Simulation summary

PET-MAD-S 1.6 (machine-learned potential) run on ordered Hf₀.₅Zr₀.₅SeTe, ultrathin sheet, +6% uniaxial strain along the shortest lattice vector finished: energy relative to the unstrained cell = 24.38 meV/atom, uniaxial stress, positive in tension = 2.842 N/m
HSEsol run on Sr₂TiSnO₆ [Amm2, #38] finished: calculated smallest direct gap = 4.490 eV
rev-vdW-DF2 run on PbSi₃C₂Ge₂ [P3m1, #156] finished: density = 5.769 g/cm³, mean distance to the nearest neighbour = 2.165 Å, lattice constant a = 3.190 Å, lattice constant c = 15.05 Å, mean distance from the Pb site to its first shell of neighbours = 2.468 Å
GGA-PBEsol run on ordered Si₀.₅Ge₀.₅ZrO₄ [P4̄m2, #115] finished: mean electron effective mass = 0.30 electron masses
GGA-PBEsol run on ordered Hf₀.₅Zr₀.₅NF [P4̄m2, #115], +3% axial strain in the [110] direction finished: static dielectric constant = 35.2
GW (G0W0 from PBE) run on ordered Sn₀.₅Ge₀.₅O₂ [Cmmm, #65], +2.25% shear, axes [100] and [001] finished: calculated smallest direct gap = 2.656 eV
HSE06@PBE run on Y₂AlN₃ [P3̄m1, #164], under an applied pressure of 8 GPa finished: calculated band gap = 1.48 eV
GGA-PBE run on rock-salt ZrN [Fm-3m], -0.75% biaxial strain in the (001) plane finished: density = 7.294 g/cm³, mean distance to the nearest neighbour = 2.280 Å, shortest distance from Zr to its first shell of neighbours = 2.280 Å, longest distance from Zr to its first shell of neighbours = 2.305 Å, strain normal to the (001) plane = 0.328 % [experimental value: unstrained ZrN (NaCl type, Fm-3m): density 7.349 g/cm³ (X-ray density)]